| Crystal | Symmetry | System | Method | Remark | Surface energy [J/m2] |
|---|---|---|---|---|---|
| CaHgF4 | P4/mmm | (100) surface | r2SCAN+rVV10 | - | 0.7 |
| (203) MgZr2N3 surface | Pnma, orthorhombic | - | DFT (r2SCAN) | - | 1.4 |
| (211) Ti2WRu5B2 surface | P4/mbm, tetragonal | - | DFT (r2SCAN) | - | 3.1 |
| (001) BaSc7As4S4 surface | Pmmm, orthorhombic | - | DFT (r2SCAN) | - | 0.5 |
| (100) CdSc2S4 surface | Fd-3m, cubic | - | DFT (r2SCAN) | may be polar | 0.8 |
| (100) InAlO3 surface | C2/m, monoclinic | - | DFT (PBEsol) | - | 0.5 |
| (10-12) Cu2NiSi surface | P-3m1, trigonal | no spin | DFT (r2SCAN) | - | 0.9 |
| TaNb2MoIr2Pt6 | Pmm2 | (001) surface | DFT (r2SCAN) | - | 2.3 |
| La4NiN2 | Cmcm | (023) surface | DFT (r2SCAN) | - | 0.7 |
| PdTaO4 | Cmmm | (010) surface | DFT (r2SCAN) | - | 0.3 |
| (111) FeGa3 surface | P42/mnm, tetragonal | no spin | DFT (r2SCAN) | may be polar | 1.4 |
| Mg2SnI6 | R3m | (10-14) surface | r2SCAN+rVV10 | - | 0.2 |
| (105) Ta3Re4Al surface | I4/mmm, tetragonal | - | DFT (r2SCAN) | - | 3.5 |
| (110) Cu(NO3)2 surface | I41/a, tetragonal | - | r2SCAN+U | - | 0.1 |
| (010) Ag23RhSnSb7O32 surface | C2, monoclinic | - | DFT (r2SCAN) | perhaps lowered by a distortion | 0.8 |
| (10-12) LaPdSe surface | P63/mmc, hexagonal | - | DFT (PBEsol) | - | 0.8 |